{"formula": "La₈Zn₂Al", "sg": "No. 12", "xc": "r²SCAN", "interband ε2 (3 eV)": 9.2, "interband ε2 (5 eV)": 4.4}
{"formula": "Th3BSe2", "sg": "C2/m", "xc": "r2SCAN+rVV10", "interband ε2 (0.5 eV)": 59, "interband ε2 (0.75 eV)": 46, "interband ε2 (1 eV)": 29, "interband ε2 (1.25 eV)": 13, "interband ε2 (1.5 eV)": 8.0, "interband ε2 (2 eV)": 8.1}
{"formula": "RhCuZnGa", "sg": "Pmmm", "xc": "r²SCAN", "interband ε2 (0.5 eV)": 52, "interband ε2 (0.75 eV)": 32, "interband ε2 (1 eV)": 21, "interband ε2 (1.25 eV)": 14, "interband ε2 (1.5 eV)": 9.9, "interband ε2 (2 eV)": 7.0}
{"formula": "NiGeSe", "sg": "No. 14", "xc": "r²SCAN", "interband ε2 (0.5 eV)": 17, "interband ε2 (0.75 eV)": 21, "interband ε2 (1 eV)": 17, "interband ε2 (1.25 eV)": 18, "interband ε2 (1.5 eV)": 25, "interband ε2 (2 eV)": 28}
{"formula": "LaCu2Ga2", "sg": "I4/mmm", "xc": "r²SCAN", "interband ε2 (0.5 eV)": 56, "interband ε2 (0.75 eV)": 39, "interband ε2 (1 eV)": 28, "interband ε2 (1.25 eV)": 19, "interband ε2 (1.5 eV)": 14, "interband ε2 (2 eV)": 8.1}
{"formula": "Ca6Mg2O", "sg": "Fm-3m", "xc": "r²SCAN", "interband ε2 (0.5 eV)": 40, "interband ε2 (0.75 eV)": 19, "interband ε2 (1 eV)": 21, "interband ε2 (1.25 eV)": 23, "interband ε2 (1.5 eV)": 14, "interband ε2 (2 eV)": 8.5}
{"formula": "CaAuInGa", "sg": "No. 36", "xc": "r²SCAN", "interband ε2 (0.5 eV)": 34, "interband ε2 (0.75 eV)": 42, "interband ε2 (1 eV)": 33, "interband ε2 (1.25 eV)": 29, "interband ε2 (1.5 eV)": 24, "interband ε2 (2 eV)": 19}
{"formula": "LaMg2Zn2Ga2", "sg": "R-3m", "xc": "r²SCAN", "interband ε2 (3 eV)": 18, "interband ε2 (5 eV)": 5.4}
{"formula": "CaRu6As4", "sg": "P-6m2", "xc": "r²SCAN", "interband ε2 (3 eV)": 16, "interband ε2 (5 eV)": 9.0}
{"formula": "Sc₂Ga₃Sn₃", "sg": "No. 47", "xc": "r²SCAN", "interband ε2 (0.5 eV)": 78, "interband ε2 (0.75 eV)": 67, "interband ε2 (1 eV)": 56, "interband ε2 (1.25 eV)": 44, "interband ε2 (1.5 eV)": 39, "interband ε2 (2 eV)": 28}
{"formula": "TiRhPtAl", "sg": "No. 119", "xc": "r²SCAN", "interband ε2 (0.5 eV)": 35, "interband ε2 (0.75 eV)": 29, "interband ε2 (1 eV)": 28, "interband ε2 (1.25 eV)": 24, "interband ε2 (1.5 eV)": 20, "interband ε2 (2 eV)": 27}
{"formula": "Sc₄Rh₂Ir", "sg": "No. 166", "xc": "r²SCAN", "interband ε2 (3 eV)": 10, "interband ε2 (5 eV)": 11}
{"formula": "SiTeSe", "sg": "No. 12", "xc": "r2SCAN+rVV10", "interband ε2 (3 eV)": 2.7, "interband ε2 (5 eV)": 9.1}
{"formula": "Ca₂MgAuN", "sg": "No. 123", "xc": "r²SCAN", "interband ε2 (3 eV)": 7.1, "interband ε2 (5 eV)": 3.9}
{"formula": "Pd14InSb", "sg": "P4/mmm", "xc": "r²SCAN", "interband ε2 (3 eV)": 11, "interband ε2 (5 eV)": 5.5}
{"formula": "BaCu₂As₄", "sg": "No. 70", "xc": "r²SCAN", "interband ε2 (0.5 eV)": 17, "interband ε2 (0.75 eV)": 16, "interband ε2 (1 eV)": 12, "interband ε2 (1.25 eV)": 11, "interband ε2 (1.5 eV)": 12, "interband ε2 (2 eV)": 14}
{"formula": "LaScPt₂Zn", "sg": "No. 119", "xc": "r²SCAN", "interband ε2 (0.5 eV)": 67, "interband ε2 (0.75 eV)": 64, "interband ε2 (1 eV)": 36, "interband ε2 (1.25 eV)": 22, "interband ε2 (1.5 eV)": 15, "interband ε2 (2 eV)": 13}
{"formula": "ordered LaSe₀.₂₅S₀.₇₅", "sg": "No. 221", "xc": "r2SCAN+rVV10", "interband ε2 (3 eV)": 2.0, "interband ε2 (5 eV)": 4.4}
{"formula": "Pd₅Pt₄", "sg": "No. 139", "xc": "r²SCAN", "interband ε2 (0.5 eV)": 85, "interband ε2 (0.75 eV)": 46, "interband ε2 (1 eV)": 34, "interband ε2 (1.25 eV)": 27, "interband ε2 (1.5 eV)": 22, "interband ε2 (2 eV)": 16}
{"formula": "HoPt₃", "sg": "No. 221", "xc": "r²SCAN", "interband ε2 (0.5 eV)": 12, "interband ε2 (0.75 eV)": 16, "interband ε2 (1 eV)": 13, "interband ε2 (1.25 eV)": 13, "interband ε2 (1.5 eV)": 23, "interband ε2 (2 eV)": 16}
{"formula": "Ca₈Mg₂Sn", "sg": "No. 71", "xc": "r²SCAN", "interband ε2 (0.5 eV)": 69, "interband ε2 (0.75 eV)": 40, "interband ε2 (1 eV)": 29, "interband ε2 (1.25 eV)": 20, "interband ε2 (1.5 eV)": 13, "interband ε2 (2 eV)": 8.1}
{"formula": "Pd5Sn7", "sg": "I4mm", "xc": "r²SCAN", "interband ε2 (0.5 eV)": 108, "interband ε2 (0.75 eV)": 67, "interband ε2 (1 eV)": 54, "interband ε2 (1.25 eV)": 39, "interband ε2 (1.5 eV)": 36, "interband ε2 (2 eV)": 23}
{"formula": "Sc4RhPdCu2", "sg": "R-3m", "xc": "r²SCAN", "interband ε2 (3 eV)": 6.7, "interband ε2 (5 eV)": 11}
{"formula": "Hf₆RhIn₂", "sg": "No. 189", "xc": "r²SCAN", "interband ε2 (3 eV)": 11, "interband ε2 (5 eV)": 9.8}
{"formula": "Sc12NbC7", "sg": "R-3", "xc": "r²SCAN", "interband ε2 (3 eV)": 7.0, "interband ε2 (5 eV)": 7.6}
{"formula": "PtZn4", "sg": "I4/m", "xc": "r²SCAN", "interband ε2 (0.5 eV)": 52, "interband ε2 (0.75 eV)": 52, "interband ε2 (1 eV)": 40, "interband ε2 (1.25 eV)": 35, "interband ε2 (1.5 eV)": 33, "interband ε2 (2 eV)": 18}
{"formula": "Sc4In2CN", "sg": "P-3m1", "xc": "r²SCAN", "interband ε2 (0.5 eV)": 44, "interband ε2 (0.75 eV)": 25, "interband ε2 (1 eV)": 21, "interband ε2 (1.25 eV)": 16, "interband ε2 (1.5 eV)": 14, "interband ε2 (2 eV)": 12}
{"formula": "Mg₅Au₄", "sg": "No. 193", "xc": "r²SCAN", "interband ε2 (3 eV)": 4.5, "interband ε2 (5 eV)": 3.3}
{"formula": "Y₂Ir₂In", "sg": "No. 15", "xc": "r²SCAN", "interband ε2 (0.5 eV)": 50, "interband ε2 (0.75 eV)": 33, "interband ε2 (1 eV)": 27, "interband ε2 (1.25 eV)": 23, "interband ε2 (1.5 eV)": 21, "interband ε2 (2 eV)": 19}
{"formula": "CaCrCuAs₂", "sg": "No. 119", "xc": "r²SCAN", "interband ε2 (3 eV)": 8.5, "interband ε2 (5 eV)": 6.7}
{"formula": "La2Ru3B5", "sg": "C2", "xc": "r²SCAN", "interband ε2 (3 eV)": 15, "interband ε2 (5 eV)": 9.0}
{"formula": "Sc₂RuAl", "sg": "No. 225", "xc": "r²SCAN", "interband ε2 (3 eV)": 16, "interband ε2 (5 eV)": 7.8}